DFT-PBEsol run on BaNiO2 (Cmcm), Si substituting for Ni, 1 in 8 finished: net spin magnetization integrated over the cell = 2 μ_B, largest local spin magnetic moment μ_spin = 0.795 μ_B
r2SCAN+SOC run on InAu3Sn3(0001) slab (R-3, rhombohedral), t_film = 11.9 Å (remark: doubtful: it includes the strain energy of another functional's geometry) finished: surface energy = 0.38 J m⁻²
BEEF-vdW run on MgCdZn2Te4(11-20) slab (R3m, rhombohedral), t_film = 11.0 Å finished: VBM depth below vacuum = 5.55 eV
HSEsol run on CoPt2Ni(110) slab (Pmm2, orthorhombic), t_film = 6.5 Å finished: WF = 5.02 eV